Calculated properties

crystal; case; method; remark; segregation energy from its most stable site in bulk NiAl (negative if bound) (mean per solute atom) [eV]
oxygen-containing Σ75 asymmetric boundary (3 -4 0)/(2 -11 10) (52.2° misorientation) in NiAl (CsCl type); lowest-energy decoration found, 3.25 solute atoms per nm²; r²SCAN; "not checked against measurements; a lower structure may exist; may depend on the cell's size"; -2.75